First-principles data

Formula; Symmetry; Case; Theory; Remark; Result
hydroxylated α-cristobalite SiO2(101) with 4.9 single silanols per nm²; -; reaction O-H* + Hf(MeCp)2Me(OMe) → O-Hf(MeCp)2(OMe)* + CH4 (first ligand exchange), 1.63 nm² supercell; transition-state theory on r²SCAN+rVV10; "this method missed its lab check on barriers; a higher saddle may lie on the way"; "log10 of the rate constant of crossing the barrier in s⁻¹ (from the adsorbed state, 100 °C) 0.4; log10 of the rate constant of crossing the barrier in s⁻¹ (from the adsorbed state, 200 °C) 3.0; log10 of the rate constant of crossing the barrier in s⁻¹ (from the adsorbed state, 300 °C) 4.7; log10 of the rate constant of crossing the barrier in s⁻¹ (from the adsorbed state, 400 °C) 5.9"
RuAl; Pm-3m; free-standing (110) slab, 1.9 nm thick,, thickness: 9 atomic layers, top-side adsorbate: ordered O at 7.9 atoms/nm², temperature: 300 K, transport direction: [1-10]; RPBE on rescaled r²SCAN geometries; "not checked against measurements; functionals differ widely on its moments"; "ballistic conductance per width 19.4 G₀/nm; ballistic conductance per cross-sectional area 0.782 ×10¹⁵ S/m²; ratio to the bulk's ballistic conductance per area 0.589; ratio to the bulk's conductivity (at the same constant relaxation time) 0.450; ratio to the clean film's ballistic conductance (along the same crystal direction) 0.850"
amorphous InGaZnO4 of low density (4.75 g/cm³); -; "O atom (neighbours Zn at 1.90 Å (which has 4 O), In at 2.07 Å (4 O), In at 2.15 Å (5 O); 2.91 Å from the defect) at an O vacancy holding two H (charge 0; as two H on metals; the missing O was bonded to 2 In and 1 Ga; nearest metals Ga at 1.9 Å, In at 2.3 Å, In at 2.3 Å, In at 3.5 Å and Zn at 4.0 Å)"; r²SCAN ΔSCF; "not checked against measurements; a learned potential made the glass"; core-level O 1s binding-energy shift (relative to its element's mean in the defect-free film) -0.26 eV
W_Ti defect at a depth of 2.8 Å in Si/Ti-terminated C54-TiSi2(131); -; a < b < c setting; rev-vdW-DF2; -; "height of W above the clean surface's top atoms -2.86 Å; displacement of W from the lattice site 0.04 Å; distance from W to the nearest Si 2.56 Å; Bader charge of W 0.09 e; largest displacement of a host atom 0.05 Å"
InP; F-43m; compression ∥ [111], all other σ_ij = 0; r²SCAN; -; Young's modulus (at small strain) 112 GPa
Ge(100) (2×1) surface with two H per dimer, one on each dimer atom; -; reaction Ge-H* + WF6 → Ge-WF5* + HF (ligand exchange on a hydrogen-ended surface), 1.28 nm² supercell; RPBE//r²SCAN+rVV10; not checked against measurements; "activation barrier (from the adsorbed state) 1.81 eV; transition-state energy (relative to the separated reactants) 2.01 eV; reverse barrier (from the adsorbed products) 0.58 eV; overall barrier (largest rise from any state to a later one, desorption included) 2.01 eV"
bare monoclinic ZrO2(-111); -; "surface Zr atom (bonded to 6 O, and to Si of the adsorbate; 0.9 Å below the adsorbate-free surface's top heavy atom) beside reacted Si2H6 (split into SiH3 (on O) and SiH3 (on Zr)), coverage 0.75 per nm²"; HSE06 ΔSCF on r²SCAN+rVV10 geometries; "its lab check passed, but had no case like this; other products may be lower; less sure for a transition metal in a compound"; core-level Zr 3d5/2 binding-energy shift (relative to the substrate's own line) -0.46 eV
atomic oxygen adsorbate on unpassivated TiN(100); -; surface concentration 0.86E14 cm-2; rev-vdW-DF2; a bond of the surface opens; shortest bond from adsorbate O to surface Ti 1.65 Å
CCCHCO* dissociation into CHCO* and C2* on Mo(110); -; -; rev-vdW-DF2; this method missed its lab check; activation barrier from the adsorbed reactant 0.77 eV
aqueous-phase [As(C6H4O2)(OH)]; -; "trigonal pyramidal, singlet, ligand bound by 2 phenolic O; ligand, in any protonation state: catecholate"; B3LYP-D4/C-PCM with no outer waters; -; "bond length from As to the ligand's phenolic O 1.852 Å; bond length from As to hydroxide 1.810 Å"
otherwise H-passivated Si(001)-2×1 surface with rebonded SB steps; -; reaction GeH3SiH3(g) → GeH3* + SiH3* (dissociative adsorption) at two neighbouring rebonded atoms at a step's foot (bare Si and bare Si), 4.73 nm² supercell; RPBE//r²SCAN+rVV10; "not checked against measurements; other bonds change too; the product isn't quite the equation's"; reaction energy (from the separated reactants to the product) -0.79 eV
hexagonal La2O3; P-3m1; substitutional Sn on the La site (Sn_La), net charge +1, at the O lattice position having 4 La atoms 2.37 to 2.45 Å away; r²SCAN; -; "Bader charge of O (one atom 1.6 Å from the defect's centre) -1.35 e; Bader charge of O (mean over 3 atoms 2.2 Å from the defect's centre) -1.35 e; Bader charge of La (mean over 3 atoms 2.6 Å from the defect's centre) 2.09 e; Bader charge of O (mean over 6 atoms 3.8 Å from the defect's centre) -1.40 e; Bader charge of La (one atom 4.2 Å from the defect's centre) 2.09 e; Bader charge of La (mean over 2 atoms 4.3 Å from the defect's centre) 2.09 e"
ferroelectric Pca2_1 Hf0.5Zr0.5O2(001) film sandwiched between W(110) electrodes under short-circuit conditions; -; 8 cation planes thick, ordered alloy, bcc W strained to fit the film, abrupt single-domain model, polarization counted from cubic fluorite, with 1/6 O removed for each outermost cation at its top interface, at the top electrode; TASK on r²SCAN+rVV10 geometries; "the same calculation in r2SCAN+rVV10 missed its lab check; includes any change in the interface's bonding"; change in the electron barrier on polarization switching (pointing away from the electrode minus toward it) -0.22 eV
a 4-atom Ru cluster on Ir(111); -; lowest form found, unreacted with the surface; RPBE; the same calculation in r2SCAN+rVV10 missed its lab check; "binding energy per atom against isolated adatoms (positive if bound) 0.57 eV; energy to detach one atom as an isolated adatom 0.87 eV; energy per atom relative to the bulk metal 1.10 eV; binding energy per atom against free atoms (positive if bound) 4.87 eV; energy to split into adsorbed clusters of 2 and 2 atoms 1.15 eV"
splitting of chemisorbed SiHCl3 into adsorbed SiHCl2 and a chlorine adatom on Si-terminated WSi2(112) with the tetragonal structure; -; -; rev-vdW-DF2; not checked against measurements; reaction energy (each species adsorbed separately) -1.37 eV
gaseous PH(SiH3)⁻; -; singlet, anion of: hydrido(silyl)phosphorus; ωB97X-D3(BJ); -; "Hirshfeld charge on the P atom -0.59 e; Hirshfeld charge on the lone H on the central P -0.06 e; Hirshfeld charge on the silyl ligand -0.34 e"
MoSi2 film grown by thermal ALD from sequential MoBr4 and SiH4 exposures, in that order, on Si-terminated tetragonal-phase MoSi2(112); -; doses: 10 Pa for 2 s then 100 Pa for 10 s, with 5 s purges; a mean-field microkinetic model on rev-vdW-DF2 (worse than guessing on published processes); "this model missed its lab check; growth from the precursor alone may be false; some by-products' volatility is assumed; saturation is unsure, as dense layers rebuild the surface; self-limited growth; the amount may depend on the film's assumed reach"; "net Mo growth per cycle (300 °C) 4.8 atoms/nm²; net Si growth per cycle (300 °C) 9.0 atoms/nm²; net Mo growth per cycle (400 °C) 13 atoms/nm²; net Si growth per cycle (400 °C) 26 atoms/nm²"
beta-Si3N4; P63/m; N on Si's site, charge +2, spin 1/2, about Cs symmetry, nucleus: Si with 4 N at 1.73 to 1.75 Å, 3.35 Å from the atom with the most spin, mean of 2 alike; HSE06; the isotropic part lacks core polarization; "principal ²⁹Si hyperfine value (smallest in size) 1.39 MHz; principal ²⁹Si hyperfine value (middle in size) 3.10 MHz; principal ²⁹Si hyperfine value (largest in size) 3.23 MHz"
Al0.83Sc0.17N in the flat-layer P6_3/mmc-type hexagonal structure (planarity imposed), 8.33% of cation sites occupied by Gd; -; stress-free, Al36Sc8Gd4N48 SQS supercell, one configuration; PBEsol; "the same calculation in HSE06 missed its lab check; 4f levels left out"; computed band gap (counting any defect levels) 1.66 eV
a 5-atom Al cluster on bare θ-TaN(0001), ending in Ta; -; lowest form found, unreacted with the surface; RPBE; "the same calculation in r2SCAN+rVV10 missed its lab check; a larger cell may hold a lower, longer shape"; "binding energy per atom against isolated adatoms (positive if bound) 0.46 eV; energy to detach one atom as an isolated adatom 0.96 eV; energy per atom relative to the bulk metal -0.76 eV; binding energy per atom against free atoms (positive if bound) 3.91 eV; energy to split into adsorbed clusters of 3 and 2 atoms 1.03 eV"
Ga–Sb bond cleavage in Ga(OH)2(H2O)-SbH2 (a cluster model of GaSb) by HF in aqueous solution; -; 3 extra explicit H2O, [etchant] = 1 M, incoming ligand coordinates to the metal first; ωB97M-V/C-PCM//B3LYP-D4; "this method missed its lab check; the metal has fewer neighbors than in many solids, so may react far more easily than its film; the metal may hold too few waters; ωB97M-V's barriers on metals are below measured ones"; "Gibbs energy barrier at 25 °C (largest rise from the reactants or any minimum reached first) 114.1 kJ/mol; log10 of the Eyring rate per bond in s⁻¹ (25 °C, 1 mol/L of etchant) -7.2"
amorphous HfO2 with 6.7 OH per nm², after adsorbing 3.3 HF per nm²; -; reaction HF(g) → HF(surface, split or whole), 1.20 nm² cell; HSE06//r²SCAN+rVV10; "not checked against measurements; a rebuilt layer, which a real surface needn't reach; one patch of a glass that a learned potential made"; "mean reaction energy (from zero up to this coverage) -1.26 eV; mean reaction energy (from 1.7 per nm² up to this coverage) -1.09 eV"
gaseous GaS; -; name: gallium monosulfide; CCSD(T)//ωB97X-D3(BJ); -; adiabatic electron affinity 2.76 eV
pseudomorphic Re on Ag(110); -; -; r²SCAN+rVV10; this method missed its lab check on wetting; "energy per atom to add monolayer 1 from the unstrained bulk metal (negative if it wets) 3.87 eV; energy per atom to add monolayer 2 from the unstrained bulk metal -0.83 eV; energy per atom to add monolayer 3 from the unstrained bulk metal 0.02 eV; change in surface energy from the first monolayer, against the bulk metal 5.27 J/m²; binding energy per atom of the first monolayer against free atoms (positive if bound) 4.09 eV; energy per atom to bury the first monolayer under the substrate's top layer -0.83 eV"
adsorbate-free AlN(10-10); -; "etch step *NH + HCl(g) → Cl (on 1 Al) + *NH-H (HCl splitting its H-Cl bond; once the site has reacted with 1 HCl), cell area 0.93 nm²"; rev-vdW-DF2//r²SCAN+rVV10; not checked against measurements; "adsorption energy before reaction (negative if bound) -0.55 eV; reaction energy (from the separated reactants to the product) -2.11 eV"
the gas-phase dissociative ionization e⁻ + MgCpH → MgCp⁺ + H + 2 e⁻; -; -; r²SCAN-D4//ωB97X-D3(BJ); not checked against measurements; thermochemical threshold energy at 0 K 9.52 eV
N(CH3)3(ads) → CH3N(CH2)CH3(ads) + H(ads) on Al3Sc(111) with mixed Al/Sc termination; -; -; optB88-vdW//rev-vdW-DF2; the same calculation in rev-vdW-DF2 missed its lab check; "activation barrier from the adsorbed reactant 1.29 eV; energy of the transition state relative to the gas-phase reactant 0.20 eV"
cation-deficient wurtzite ZnO with 2.08% of cation sites vacant to compensate Ti on 2.08% of cation sites; -; zero stress, one Zn46TiO48 SQS supercell, coherent switching path through the planar layered-hexagonal structure; PBEsol; not checked against measurements; "switching barrier 102.5 meV per formula unit; energy of the reversed state relative to the start, with the dopants left in place 0.1 meV per formula unit; spontaneous polarization (half the charge switched along c) 85.1 μC/cm²"
SiH2N(C(CH3)(NCH3))(CH3) adsorbed on Sc/Si-terminated ScSi(010) (axes c < a < b); -; -; rev-vdW-DF2; "this method missed its lab check; the program warned about an electronic state"; formation energy (against CH4(g), NH3(g), SiH4(g) and H2(g)) 2.12 eV
interstitially incorporated H close to where the HfO2/SiO2 stack meets a strained Si0.75Ge0.25(001) layer pseudomorphic to Si; -; 0.6 Å into the amorphous SiO2 from interface 4, the lower (001) face of Si0.75Ge0.25 against SiO2, bonded to 2 Si at charge +1, bonded to 1 Si at charge -1; HISS; "one site in one model; a lower state of another sort isn't counted; its depth differs with its charge; the same calculation in HSE06 missed its lab check"; effective correlation energy U (charge 0) 0.73 eV
an O vacancy near the interface of amorphous Al2O3 on amorphous InGaZn4O7; -; 4.1 Å into the amorphous Al2O3 from interface 1, at a site bonded to 3 Al, Fermi level at the VBM of amorphous InGaZn4O7, against O2 molecules; HSE06; "one site in one model; not checked against measurements"; formation energy (charge +1) 2.82 eV
SiCl3CH2CHCH2 adsorbed on the Ni/Si termination of NiSi(111); -; -; rev-vdW-DF2; this method missed its lab check; "adsorption energy (negative if bound) -1.80 eV; formation energy (against CH4(g), SiH4(g), HCl(g) and H2(g)) -1.37 eV"